{"formula": "anti-NiAs-type niobium nitride(101̄0)", "case": "10.3 Å slab", "xc": "DFT-PBEsol", "work function φ [eV]": 3.8, "experiment": "NbN (phase not stated): work function = 3.92 eV"}
{"formula": "Cd2 Hg1 Mg2 Se4 Te1(100)", "sg": "C2", "case": "19.4 Å slab", "xc": "optB88-vdW", "remark": "doubtful: the cells may differ in a second way, such as a distortion that only some of them made, so their differences needn't come from the stated change", "VBM depth below vacuum [eV]": 5.7}